First-principles data

pristine Mo(110), ordered monolayer of the carboxylic acid C9H18O2 (R-COOH → RCOO* + ½ H2, R = octyl), 4.09 molecules/nm², 2 per cell by BEEF-vdW on rev-vdW-DF2 geometries (remark: not checked against measurements) → work function of the unfunctionalized surface 4.79 eV
pristine W(110), ordered monolayer of the thiol C7H8S (R-SH → RS* + ½ H2, R = benzyl), 4.72 molecules/nm², 2 per cell by optB88-vdW on rev-vdW-DF2 geometries (remark: not checked against measurements; noisy by about 0.05 eV) → work function of the unfunctionalized surface 5.06 eV
pristine Cu(111), ordered monolayer of the thiol C11H25NS (R-SH → RS* + ½ H2, R = 11-aminoundecyl), 3.64 molecules/nm², 1 per cell by r2SCAN+rVV10 on rev-vdW-DF2 geometries (remark: not checked against measurements) → work function of the unfunctionalized surface 4.95 eV
pristine Ag(111), ordered monolayer of the thiol C10H5F17S (R-SH → RS* + ½ H2, R = 1H,1H,2H,2H-perfluorodecyl), 3.47 molecules/nm², 1 per cell by r2SCAN+rVV10 on rev-vdW-DF2 geometries (remark: not checked against measurements) → work function of the unfunctionalized surface 4.51 eV
unmodified TiN (100) surface, ordered monolayer of the phosphonic acid C2H7O3P (R-PO(OH)2 → RPO3H* + ½ H2, R = ethyl), 3.74 molecules/nm², 1 per cell by optB88-vdW on rev-vdW-DF2 geometries (remark: not checked against measurements; noisy by about 0.05 eV) → work function of the unfunctionalized surface 3.20 eV
pristine Au(111), ordered monolayer of the carboxylic acid C19H38O2 (R-COOH → RCOO* + ½ H2, R = octadecyl), 3.92 molecules/nm², 2 per cell by optB88-vdW on rev-vdW-DF2 geometries (remark: not checked against measurements; noisy by about 0.05 eV; without the herringbone reconstruction) → work function of the unfunctionalized surface 5.51 eV
pristine Ru(0001), ordered monolayer of the alkyne C6H10 (R-C≡CH → RCC* + ½ H2, R = butyl), 3.97 molecules/nm², 1 per cell by optB88-vdW on rev-vdW-DF2 geometries (remark: not checked against measurements; noisy by about 0.05 eV) → work function of the unfunctionalized surface 5.32 eV